DFT results

| compound | space group | functional | calculated band gap [eV] |
|---|---|---|---|
| In7Ga8Al16CrO48 | C2 | r²SCAN | 2.54 |